Calculated properties

We ran r²SCAN on ScGa2AlN4 (Pm) and found that its d_min(Ga–first shell) is 1.919 Å and its maximum first-shell Ga–neighbour separation r_max is 2.008 Å.
We ran r²SCAN on ordered Ga0.5In1.5NSb (Pm) and found that its d_min(Ga–first shell) is 1.960 Å and its maximum first-shell Ga–neighbour separation r_max is 1.961 Å.